Computed values

We ran rVV10 on SnZnS2 [P63mc] and found that its m_e* is 0.33 m_0.
We ran SCAN on KCdSbCl6 [P312, no. 149] (remark: doubtful) and found that its m_e* is 1.21 m_0.
When Au2CuPS4 [I-4, no. 82] is calculated with HSE06 hybrid DFT, the m_e* is 0.18 m_0.
We ran DFT (PBEsol) on Al4SiGe3O14 [R-3m] and found that its m_e* is 0.30 m_0.
We ran r2SCAN meta-GGA on Cd6ZnTe7 [R3m, no. 160] and found that its m_e* is 0.10 m_0.
We ran r2SCAN meta-GGA on AgSnGaF6 [P312, no. 149] and found that its m_e* is 0.60 m_0.
We ran r2SCAN meta-GGA on SrAs2Sc2O7 [R32, no. 155] (remark: doubtful) and found that its m_e* is 5.54 m_0.
When ordered CsSr0.5Ca0.5Cl3 [Fm-3m, no. 225] is calculated with BEEF-vdW, the m_e* is 0.43 m_0.